formula  symmetry  case  method  work function [eV]
tetragonal HfNbCN  P4/mmm, #123  (110) facet, t_film = 4.5 Å  DFT-PBE  2.88
cubic CuAl3  Pm-3m, #221  (111) facet, t_film = 6.7 Å  DFT-PBE  4.11